[r2SCAN meta-GGA] orthorhombic Ca2NiCuSn4 in Amm2: reflectance (450 nm) = 48 %, reflectance (550 nm) = 46 %, reflectance (633 nm) = 46 %, reflectance (650 nm) = 47 %
[r2SCAN meta-GGA] Ca3La3Pd4 in Amm2: shear modulus = 16.5 GPa, Young's modulus = 44.8 GPa, Poisson ratio = 0.36, density = 5.96 g/cm³, hydrostatic bulk modulus = 51.5 GPa, universal anisotropy index = 0.33
[r2SCAN+rVV10 shifted to the HSE06 gap] orthorhombic Na2InSn2Cl7 in Imm2: refractive index at 589 nm (along a) = 2.31, refractive index at 589 nm (along b) = 2.03, refractive index at 589 nm (along c) = 2.09
[r2SCAN meta-GGA] La2RuAgN in P4/mmm (remark: metallic, and in good metals electrons carry most of the heat): bulk over shear modulus = 2.45, longitudinal sound speed = 4.52 km/s, transverse sound speed = 2.33 km/s, mean sound speed = 2.61 km/s, Debye temperature = 279 K, minimum lattice thermal conductivity = 0.66 W/(m K)